First-principles data

Within HSE06, vacant O site in amorphous Sn–Zn oxide (Sn:Zn = 1:2) (mean over 7 sites with 2 Sn + 1 Zn around the O site) (remark: a learned potential made the glass; not checked against measurements; the RPA puts such levels lower in energy; some of its traps are shallow in r2SCAN, and may ionise in a larger cell) is found to have a (2+/0) thermodynamic transition level below the conduction band edge of -0.09 eV and an E<sub>C</sub> − ε(+2/0) after any downhill hop in each charge state of -0.08 eV.
F on Te's site in trigonal Te (P3121) was studied in HSE06 (remark: an unsure finite-size correction; spin-orbit coupling matters here, and is left out; a charge may not be stable; this method missed its lab check), where its (+/0) thermodynamic transition level below the conduction band edge equals 0.38 eV and its (0/−) thermodynamic transition level below the conduction band edge equals 0.35 eV.
O interstitial in amorphous In-Ga-Zn-O (In:Ga:Zn = 3:2:1) (at a site where it rests at charge 0 as a peroxide ion, with O bonded to Ga at 1.88 Å, In at 2.26 Å, and O bonded to In at 2.10 Å, In at 2.24 Å) was studied in HSE06 (relaxed in HSE06) (remark: a learned potential made the glass; not checked against measurements, and a related check on crystals missed; the RPA puts such levels lower in energy; one site in one model), where its (0/2−) thermodynamic transition level below the conduction band edge equals 0.90 eV.
Within HISS, self-trapped holes (a peroxide at charge +2) in amorphous Ga-Zn oxide (Ga:Zn = 1:1) (on atoms within a few Å of an O site at the top of the valence band, originally bonded to Ga at 1.85 Å, Zn at 1.92 Å, Zn at 2.04 Å) (remark: a learned potential made the glass; not checked against measurements, and a related check on crystals missed; a single hole may be bound too weakly; one site in one model; a lower form of another sort isn't counted) is found to have a (2+/+) thermodynamic transition level below the conduction band edge of 1.37 eV, a (+/0) thermodynamic transition level below the conduction band edge of 3.60 eV, a (2+/+) thermodynamic transition level above the valence band edge of 2.70 eV and a (+/0) thermodynamic transition level above the valence band edge of 0.47 eV.